Computed values

compound  case  method  remark  static dielectric tensor component ε11 = ε22 at constant strain (3 ∥ c)  static relative permittivity εr along c at constant strain
Zr-substituted wurtzite Al0.75Sc0.25N (cation-site fraction 6.25%) with compensating cation vacancies (cation-site fraction 2.08%)  film orientation (0001), 0% biaxial strain, Al32Sc12Zr3N48 simulation cell, one quasi-random structure  LDA  not checked against measurements  10.03  15.95
wurtzite AlN co-doped with B (8.33% of cation sites) and La (8.33% of cation sites)  stress-free, Al40B4La4N48 SQS supercell, one configuration  r2SCAN+rVV10  -  10.41  11.51
wurtzite AlN co-doped with Mg (8.33% of cation sites) and Zr (8.33% of cation sites)  film orientation (0001), -1% biaxial strain, Al40Mg4Zr4N48 simulation cell, one quasi-random structure  PBEsol  not checked against measurements  9.02  11.61
wurtzite GaN with Mg on 33.3% of the cation sites and Nb on 16.7% of the cation sites  stress-free, one quasi-random Ga24Mg16Nb8N48 cell  LDA  not checked against measurements  11.56  14.23
wurtzite-type Ga0.75Sc0.25N with aluminum substituted on 33.3% of the cation sites  stress-free, Ga20Al16Sc12N48 SQS supercell, one configuration  r²SCAN  not checked against measurements  9.83  12.37
wurtzite-type AlN with yttrium substituted on 33.3% of the cation sites  film orientation (0001), 0% biaxial strain, Al32Y16N48 simulation cell, one quasi-random structure  LDA  not checked against measurements  10.71  14.22
wurtzite Al0.67Sc0.33N co-doped with Ca (4.17% of cation sites) and Ti (4.17% of cation sites)  stress-free, Al28Sc16Ti2Ca2N48 SQS supercell, one configuration  LDA  -  10.34  14.75
wurtzite-type AlN with boron substituted on 6.25% of the cation sites  stress-free, Al45B3N48 SQS supercell, one configuration  r²SCAN  -  8.11  9.47